monoclinic silver gold scandium oxide (AgAuSc2O4) (P2/m), temperature: 300, carriers: holes, doping: 19
functional: r2SCAN meta-GGA
hole mobility μh at 300 K along the second-highest-mobility axis (AMSET): 55 cm²/Vs
polar optical phonon (POP) fraction of intrinsic hole scattering at 300 K: 91 %
inverse hole lifetime due to polar phonons in the impurity-free crystal at 300 K: 33.0 per ps
AMSET-calculated mobility at 300 K for a hole concentration of 10¹⁹ cm⁻³: 56 cm²/Vs
hole conductivity σp from AMSET (10¹⁹ holes/cm³, 300 K): 90 S/cm
AMSET peak σS² along the most favorable axis divided by σS² along the least favorable axis at equal p-type doping and 300 K: 10.3